DFT results

the gas-phase protolysis Pt(MeCp)(CH3)2(OH) + H2O → Pt(MeCp)(CH3)(OH)2 + CH4; transition-state theory with Eckart tunneling on PBE0-D3(BJ)//ωB97X-D3(BJ) (remark: the same calculation in ωB97M-V missed its lab check on rates); log₁₀ of the rate coefficient in cm³ molecule⁻¹ s⁻¹ at 100 °C in the high-pressure limit: -35.8; log₁₀ of the rate coefficient in cm³ molecule⁻¹ s⁻¹ at 200 °C in the high-pressure limit: -31.3; log₁₀ of the rate coefficient in cm³ molecule⁻¹ s⁻¹ at 300 °C in the high-pressure limit: -28.3; log₁₀ of the rate coefficient in cm³ molecule⁻¹ s⁻¹ at 400 °C in the high-pressure limit: -26.1
gas-phase proton-transfer reaction RhH(PF3)4 + HCl → RhCl(PF3)4 + H2; transition-state theory with Eckart tunneling on r2SCAN-D4//ωB97X-D3(BJ) (remark: the same calculation in ωB97M-V missed its lab check on rates); log₁₀ of the rate coefficient in cm³ molecule⁻¹ s⁻¹ at 100 °C in the high-pressure limit: -31.5; log₁₀ of the rate coefficient in cm³ molecule⁻¹ s⁻¹ at 200 °C in the high-pressure limit: -27.6; log₁₀ of the rate coefficient in cm³ molecule⁻¹ s⁻¹ at 300 °C in the high-pressure limit: -25.1; log₁₀ of the rate coefficient in cm³ molecule⁻¹ s⁻¹ at 400 °C in the high-pressure limit: -23.3
gas-phase protolysis Ru(dmpd)2 + HI → Ru(dmpd)I + Hdmpd, Hdmpd: 2,4-dimethyl-1,3-pentadiene, dmpd: 2,4-dimethylpentadienyl; transition-state theory with Eckart tunneling on ωB97M-V//ωB97X-D3(BJ) (remark: this method missed its lab check on rates); log₁₀ of the rate coefficient in cm³ molecule⁻¹ s⁻¹ at 100 °C in the high-pressure limit: -15.7; log₁₀ of the rate coefficient in cm³ molecule⁻¹ s⁻¹ at 200 °C in the high-pressure limit: -15.3; log₁₀ of the rate coefficient in cm³ molecule⁻¹ s⁻¹ at 300 °C in the high-pressure limit: -15.1; log₁₀ of the rate coefficient in cm³ molecule⁻¹ s⁻¹ at 400 °C in the high-pressure limit: -14.9
gas-phase abstraction Rh(EtCp)(cod) + OH → Rh(cyclo[C(CH2CH2)CHCHCHCH])(cod) + H2O, cod: 1,5-cyclooctadiene; transition-state theory with Eckart tunneling on r2SCAN-D4//ωB97X-D3(BJ) (remark: not checked against measurements); log₁₀ of the rate coefficient in cm³ molecule⁻¹ s⁻¹ at 100 °C in the high-pressure limit: -9.5; log₁₀ of the rate coefficient in cm³ molecule⁻¹ s⁻¹ at 200 °C in the high-pressure limit: -9.8; log₁₀ of the rate coefficient in cm³ molecule⁻¹ s⁻¹ at 300 °C in the high-pressure limit: -10.2; log₁₀ of the rate coefficient in cm³ molecule⁻¹ s⁻¹ at 400 °C in the high-pressure limit: -10.5
vapor-phase ligand metathesis of SiH$_2$I$_2$ with Ga(CH$_3$)$_3$ giving SiHI$_2$CH$_3$ and GaH(CH$_3$)$_2$; transition-state theory with Eckart tunneling on r2SCAN-D4//ωB97X-D3(BJ) (remark: not checked against measurements); log₁₀ of the rate coefficient in cm³ molecule⁻¹ s⁻¹ at 100 °C in the high-pressure limit: -25.8; log₁₀ of the rate coefficient in cm³ molecule⁻¹ s⁻¹ at 200 °C in the high-pressure limit: -23.6; log₁₀ of the rate coefficient in cm³ molecule⁻¹ s⁻¹ at 300 °C in the high-pressure limit: -22.2; log₁₀ of the rate coefficient in cm³ molecule⁻¹ s⁻¹ at 400 °C in the high-pressure limit: -21.1
gas-phase ligand exchange NbH3Cp2 + AlCl3 → NbH2Cp2Cl + AlHCl2; transition-state theory with Eckart tunneling on r2SCAN-D4//ωB97X-D3(BJ) (remark: not checked against measurements; overstated, as the saddle lies below the reactants; the pair may be trapped as a complex); log₁₀ of the rate coefficient in cm³ molecule⁻¹ s⁻¹ at 100 °C in the high-pressure limit: -18.7; log₁₀ of the rate coefficient in cm³ molecule⁻¹ s⁻¹ at 200 °C in the high-pressure limit: -16.6; log₁₀ of the rate coefficient in cm³ molecule⁻¹ s⁻¹ at 300 °C in the high-pressure limit: -15.5; log₁₀ of the rate coefficient in cm³ molecule⁻¹ s⁻¹ at 400 °C in the high-pressure limit: -15.2
gas-phase ligand exchange Sn(CH3)4 + Si(CH3)3(N(CH3)2) → Sn(N(CH3)2)(CH3)3 + Si(CH3)4; transition-state theory with Eckart tunneling on PW6B95-D3(BJ)//ωB97X-D3(BJ) (remark: not checked against measurements); log₁₀ of the rate coefficient in cm³ molecule⁻¹ s⁻¹ at 100 °C in the high-pressure limit: -46.1; log₁₀ of the rate coefficient in cm³ molecule⁻¹ s⁻¹ at 200 °C in the high-pressure limit: -40.0; log₁₀ of the rate coefficient in cm³ molecule⁻¹ s⁻¹ at 300 °C in the high-pressure limit: -36.0; log₁₀ of the rate coefficient in cm³ molecule⁻¹ s⁻¹ at 400 °C in the high-pressure limit: -33.1
vapor-phase ligand metathesis of ScCl$_3$ with SiF$_4$ giving ScCl$_2$F and SiClF$_3$; transition-state theory with Eckart tunneling on PBE0-D3(BJ)//ωB97X-D3(BJ) (remark: not checked against measurements; part of the path wasn't followed, so the barrier may be higher); log₁₀ of the rate coefficient in cm³ molecule⁻¹ s⁻¹ at 100 °C in the high-pressure limit: -15.3; log₁₀ of the rate coefficient in cm³ molecule⁻¹ s⁻¹ at 200 °C in the high-pressure limit: -15.1; log₁₀ of the rate coefficient in cm³ molecule⁻¹ s⁻¹ at 300 °C in the high-pressure limit: -14.9; log₁₀ of the rate coefficient in cm³ molecule⁻¹ s⁻¹ at 400 °C in the high-pressure limit: -14.7